First-principles data

1. Pt$_{2}$NiSc (space group P4/mmm): r2SCAN bulk modulus 198 GPa